- amorphous SiO2 of low density: DD-PBE0 on r²SCAN+rVV10 cells (remark: the glass is a bond-switching model) computed bandgap including band-tail states 10.99 eV
- fourth transition state in the aqueous cleavage of the Si-Ge bond of SiF3-GeH3 (a cluster model of SiGe) by HF2⁻, 3 further explicit waters, etchant at 1 mol/L, associative path; at this point: 2 H transfers: ωB97M-V/SMD//B3LYP-D4 q_IAO(central Si) 2.10 e, IAO-derived partial atomic charge on the Ge being displaced -0.34 e
- orthorhombic Ru3Al2B2 [Cmmm, orthorhombic], r²SCAN meta-GGA geometry, axes labelled b, a, c from longest to shortest: PBEsol + Boltzmann transport with a constant mean free path (remark: the same calculation in r2SCAN missed its lab check) initial slope dρ_H/dB of the ordinary Hall resistivity for B ∥ a at 295 K (negative if electron-like) 0.572 ×10⁻¹⁰ m³/C, 295 K ordinary Hall coeff. (low field, B along b, − for electrons, + for holes) 0.812 ×10⁻¹⁰ m³/C, RH (ordinary, B → 0, B ∥ c, T = 295 K, negative if electron-like) 0.724 ×10⁻¹⁰ m³/C, orientation-averaged normal Hall coefficient at 295 K (low field, negative for n-type conduction) 0.703 ×10⁻¹⁰ m³/C
- B1-phase Ga0.75Sc0.25N with La occupying 4.17% of cation sites, fully relaxed, single Ga34Sc12La2N48 SQS: r²SCAN+rVV10 volume/cation 21.66 Å3
- non-crystalline In–Ga–Zn oxide with [In]:[Ga]:[Zn] = 3:1:2, Zn atom (neighbours O at 1.91, 1.94, 1.98 and 2.08 Å; nearest metal Ga at 2.88 Å), quenched structure 6, no defects: r²SCAN (remark: not checked against measurements; a learned potential made the glass) Zn 1s binding energy shift in the initial-state approximation, relative to the Zn mean in the pristine film -0.35 eV
- Ca/Ta co-substituted wurtzite GaN with cation-site fractions of 25% Ca and 12.5% Ta, σ = 0, monodomain, single SQS configuration, Ga30Ca12Ta6N48: r²SCAN+rVV10 (remark: not checked against measurements) e31 piezoelectric coefficient -0.70 C/m2, e15 piezoelectric coefficient -0.43 C/m2, e31,f -0.85 C/m2
- a-Al2O3 with an OH site density of 7.2 sites/nm², N,N-dimethylaniline adsorbed, surface cell area 1.11 nm², p = 10 Pa: transition-state theory on optB88-vdW//r²SCAN+rVV10 (remark: not checked against measurements; one patch of a glass that a learned potential made; the slab has a lower form) log10 of the equilibrium site occupancy (fraction of sites) by the intact molecule at 250 °C, neglecting reactions -1.6
- Si0.5Ge0.5(100)(2×1) with one H per dimer atom, after H-to-Cl exchange of 0.8 H/nm², cell area 1.23 nm²: HSE06//r²SCAN+rVV10 (remark: one random arrangement of the alloy; r2SCAN+rVV10 missed its lab check on level shifts) E_VBM − E_vac of the slab -5.45 eV, lowest unoccupied state of the slab, referenced to the vacuum level -3.61 eV